Simulation summary

At the DSH level, NaLaS2 [R-3m, #166] shows a computed smallest direct gap of 4.579 eV. According to DFT-HSE06, Ra2SrBr6 [P-62m] has a computed smallest direct gap of 4.762 eV. According to LDA (VWN), MgTiRhTl [F-43m, #216] has a computed smallest direct gap of 1.004 eV. According to DFT (LDA), KNa2LaI6 [R3, #146] (+1% biaxial strain in the (0001) plane) has a computed smallest direct gap of 3.162 eV. At the evGW0@PBEsol level, HfTiPtS6 [P3m1] shows a computed smallest direct gap of 1.752 eV. According to DFT-HSE06, BiSbOS2 [Ima2, #46] has a computed smallest direct gap of 1.941 eV and a mh* (harmonic average over directions) of 0.439 m_e. According to DSH, NaMg2AlS4 [I-42m, #121] (+2.4% biaxial strain in the (100) plane, other dimensions held) has a computed smallest direct gap of 5.351 eV. At the DFT-HSE06 level, HfTiSi2O8 [I-4m2, #119] (on the lattice of HfSnSi2O8) shows a computed smallest direct gap of 4.195 eV.